With r²SCAN, we obtain for HfTiPtS₆ (P3m1, no. 156) (remark: doubtful: it includes the strain energy of another functional's geometry) an E_form of -1.25 eV/atom.

Calculations on Na3Ag3As2 (R-3m) with r²SCAN yield an E_form of -0.36 eV/atom.

With r²SCAN, we obtain for Cd₂GeSiAs₄ (P1, no. 1) an E_form of -0.08 eV/atom.

With vdW-DF-cx, we obtain for SrGaTaO₅ (C2/c, no. 15) an E_form of -2.91 eV/atom.